isolated GeO2(001) slab of 6 cation planes built from the α-PbO2-like Pbcn phase, 2×1 slab supercell, top and bottom each binding 5 H2O per 46 Å² cell, (hkl) in the 4.3 × 5.3 × 4.8 Å setting | r²SCAN+rVV10 (remark: not checked against measurements) | average Bader charge per cation in cation layer 1 from each surface, both sides averaged 2.58 e | average Bader charge per cation in cation layer 2 from each surface, both sides averaged 2.59 e | average Bader charge per cation in cation layer 3 from each surface, both sides averaged 2.58 e
a free-standing (001) film of 8 cation layers cut from polar orthorhombic (Pca21) Hf0.5Zr0.5O2, polar axis c, Hf and Zr in alternate planes, bare, faces named by its polarization as cut | r²SCAN+rVV10 (remark: not checked against measurements; the film left that phase as it relaxed, and what it became depends on the search) | surface excess energy per unit area relative to the parent crystal, averaged over both sides 1.791 J/m² | total energy relative to the bulk m-phase (P21/c) 408.8 meV per cation | vacuum level (VL) offset of the +P face with respect to the −P face 0.00 eV
monoclinic ZrO2 in P21/c, C on O's site, on the O site with 4 Zr neighbours at a mean 2.21 Å, net spin 1 μB at charge -1 and 0 μB at charge -2 | HSE06 + one-dimensional multiphonon theory (remark: one charge is never the lowest (negative U); such values missed their lab check badly, and real capture can be far faster) | σ_n (direct multiphonon, 300 K, q = -1) 1.1e-22 cm² | σ_n (direct multiphonon, 150 K, q = -1) 4.5e-24 cm² | σ_n (direct multiphonon, 450 K, q = -1) 1.6e-21 cm² | electron capture coefficient C_n at 300 K by direct multiphonon capture, initial charge state -1 7.4e-16 cm³/s | local Arrhenius activation energy of the electron-capture cross-section σ_n at about 300 K, trap charge -1 before capture 0.15 eV
clean (-111) face of HfO2 in the monoclinic phase, surface Hf atom (bonded to 6 O and H; 1.4 Å below the adsorbate-free surface's top heavy atom) beside intact adsorbed SiH2(NHtBu)2, coverage 0.76 × 10¹⁴ cm⁻² | r²SCAN+rVV10 (remark: at best metastable, as a reacted form is lower) | shortest Hf-O bond distance 2.03 Å | distance from Hf to its farthest bonded O neighbor 2.21 Å | internuclear distance of the hafnium-hydrogen bond 2.06 Å
reaction Si2Cl6* → 2 SiCl3* on Mo/Si-terminated tetragonal MoSi2(110) | harmonic transition-state theory on RPBE//rev-vdW-DF2 (remark: the barrier may be too low, as DFT didn't follow the whole path; it probably has a faster way to split) | log10 k_fwd (s⁻¹) at 200 °C 8.6 | log10 k_fwd (s⁻¹) at 300 °C 9.3 | log10 k_fwd (s⁻¹) at 400 °C 9.8 | base-10 logarithm of the per-site reverse rate constant in s⁻¹ at 300 °C and unit coverages -0.3 | log10 of the reactive sticking coefficient at 300 °C -8.1
Si3N4/Al0.25Ga0.75N (polar faces), N atom (bonded to 4 Si at 1.78 to 1.96 Å; 2.1 Å from the defect's centre; 4.1 Å into the amorphous Si3N4 from the interface at the N face (000-1) of Al0.25Ga0.75N) at an N vacancy (charge +3; 4.0 Å into the amorphous Si3N4 from the interface at the N face (000-1) of Al0.25Ga0.75N) in a stack | PBEsol ΔSCF on HSE06 geometries (remark: atoms' shifts narrowly missed their lab check; one small model of the interface; includes this model's interface dipole) | ΔBE(N 1s) vs. the interior average of defect-free Al0.25Ga0.75N 2.39 eV | initial-state contribution to the N 1s core-level shift relative to the mean line position inside defect-free Al0.25Ga0.75N 1.90 eV | N 1s final-state shift vs. the average peak position in the interior of the pristine Al0.25Ga0.75N 0.49 eV
β-Ga2O3 in C2/m, Ca on Ga's site next to Ti on Ga's site, charge +1, spin 1/2, on the Ga site with 6 O at a mean 2.00 Å and the Ga site with 6 O at a mean 2.00 Å, about C1 symmetry, nucleus: Ca with 6 O at 2.14 to 2.30 Å, part of the defect, 2.3 Å from the atom with the most spin | HSE06 hybrid DFT (remark: the isotropic part lacks core polarization) | isotropic ⁴³Ca hyperfine coupling a 2.31 MHz | anisotropic ⁴³Ca hyperfine constant b (A∥ = a + 2b) -0.44 MHz
scission of Si3H8* into SiH3SiH2* and SiH3* on Si-terminated TiSi2 (111) in the C54 structure, precovered with 1.7 C6H6 per nm², slab area 1.82 × 10⁻¹⁴ cm² per cell | rev-vdW-DF2 (remark: this method missed its lab check on clean surfaces' barriers) | E_a,rev (from separately adsorbed products) 1.18 eV | apparent activation energy relative to the gas-phase reactant -0.05 eV